Simulation summary

* gaseous SiH(NMe2), name: (dimethylamido)hydridosilicon: G0W0@ωB97X-D3(BJ)//ωB97X-D3(BJ) (remark: not checked against measurements) binding energy of occupied level 10 counted down from the HOMO, degenerate levels counted once 21.1 eV, binding energy of occupied level 11 counted down from the HOMO, degenerate levels counted once 23.3 eV, binding energy of occupied level 12 counted down from the HOMO, degenerate levels counted once 28.1 eV